Simulation summary

formula  symmetry  case  functional  remark  defect formation energy at mid-gap [eV]
zircon-type scandium orthoarsenate  I4$_{1}$/amd, tetragonal  native O interstitial, optimal growth conditions for forming the defect  r2SCAN with HSE06 band edges  further charges may be stable  3.32
Ca3SbBO3  P63/mmc  O vacancy, in the growth that favours it most  r2SCAN with HSE06 band edges  -  1.59